Calculated properties

1. PoSe3 in Im-3m: optPBE-vdW (remark: doubtful: the k-mesh, or the interpolation on it, may be too coarse) average DOS within approximately ±0.4 eV of the Fermi level 0.496 states/eV per atom
2. AlCo₂Ta in Fm3̄m, scandium at the tantalum position (Sc_Ta), 1 in every 8 substituted: DFT-PBEsol average DOS within approximately ±0.4 eV of the Fermi level 0.538 states/eV per atom, spin polarisation in the vicinity of the Fermi level 16.00 %, total spin magnetic moment of the cell 13.76 μB, highest spin moment of any atom 0.934 μB